NbP (space group I4_1md), free-standing (112) slab, 0.66 nm thick,, 6 atomic layers thick, different top and bottom surfaces, ordered adsorption of N (3.4 atoms/nm²) on the Nb-terminated top only, conduction along [11-1] at 300 K by PBEsol on rescaled r²SCAN geometries (remark: not checked against measurements; functionals differ widely on its moments; very sensitive to the Fermi level) → ballistic conductance per unit width at E − EF = -0.2 eV 1.86 G₀/nm, ballistic conductance per unit width at E − EF = -0.1 eV 2.03 G₀/nm, ballistic conductance per unit width at E − EF = +0.1 eV 2.34 G₀/nm, ballistic conductance per unit width at E − EF = +0.2 eV 3.22 G₀/nm
Au (space group Fm-3m), free-standing (111) slab, 0.71 nm thick,, 3 atomic planes, ordered array of 6.8 Cl adatoms per nm² on the upper surface, at 300 K, current flow in the [10-1] direction by PBEsol + non-self-consistent spin-orbit coupling on rescaled r²SCAN geometries (remark: not checked against measurements; the adsorbed atoms are so close that they probably repel and overlap) → ballistic conductance normalised to width 6.08 G₀/nm, ballistic conductance per unit cross-sectional area 0.666 ×10¹⁵ S/m², area-normalized ballistic conductance relative to bulk 0.727, conductivity normalised by its bulk value at the same constant τ 0.455, ballistic conductance relative to the clean film along the same crystal direction 0.665
ScAl (space group Pm-3m), free-standing (111) slab, 1.07 nm thick,, conduction along [10-1] at 300 K, 11 layers of atoms, each face ending in aluminum by DFT (r2SCAN) (remark: not checked against measurements) → ballistic conductance normalised to width 4.85 G₀/nm, ballistic conductance per unit cross-sectional area 0.351 ×10¹⁵ S/m², area-normalized ballistic conductance relative to bulk 0.907, conductivity normalised by its bulk value at the same constant τ 0.515
PdSi (space group Pnma), free-standing (010) slab, 0.86 nm thick,, at 300 K, for charge transport in the [001] direction in a slab of 5 atomic planes by RPBE on rescaled r²SCAN geometries (remark: not checked against measurements) → ballistic conductance normalised to width 3.97 G₀/nm, ballistic conductance per unit cross-sectional area 0.353 ×10¹⁵ S/m², area-normalized ballistic conductance relative to bulk 0.799, conductivity normalised by its bulk value at the same constant τ 0.427